PBEsol run on monoclinic Ag2ZnSiS4 (Pc) finished: hole effective mass (harmonic mean over directions) = 0.780 m₀
r²SCAN run on tetragonal Cs2CdGeTe4 (I-42m) finished: hole effective mass (harmonic mean over directions) = 0.575 m₀
HSE06+D3 run on tetragonal CSe2 (P42/mnm) (remark: doubtful) finished: hole effective mass (harmonic mean over directions) = 0.949 m₀
r²SCAN run on orthorhombic Ag4Cl2IBr (Ama2) finished: hole effective mass (harmonic mean over directions) = 0.683 m₀, energy per atom referenced to the I-4 atomic arrangement = 7.042 meV atom⁻¹
WC run on Ca2AuP (R3m) (remark: doubtful) finished: hole effective mass (harmonic mean over directions) = 1.156 m₀
PBEsol run on Mg2MoO5 (Cmcm), at 10 GPa finished: hole effective mass (harmonic mean over directions) = 1.567 m₀
TASK run on tetragonal Y2OS2 (P4/nmm) (remark: doubtful) finished: hole effective mass (harmonic mean over directions) = 1.093 m₀
PBEsol run on monoclinic Bi2InS4I (C2/m) (remark: doubtful) finished: hole effective mass (harmonic mean over directions) = 0.700 m₀
PBEsol run on trigonal Mg3Cd3S4Se2 (P3m1), (0001)-plane biaxial strain: -3% finished: hole effective mass (harmonic mean over directions) = 0.434 m₀, E(ε) − E(0) = 13.09 meV atom⁻¹, half-trace of the in-plane stress tensor (compression negative) = -2.769 GPa
PBEsol run on monoclinic FeNbO4 (P2/c) (remark: doubtful) finished: hole effective mass (harmonic mean over directions) = 1.568 m₀
r2SCAN+D3(BJ) run on monoclinic C2H6Hg (P21/c), at 1 GPa (remark: doubtful) finished: hole effective mass (harmonic mean over directions) = 1.781 m₀
r²SCAN run on Na2PbGe2Te4 (C2/m) finished: hole effective mass (harmonic mean over directions) = 0.203 m₀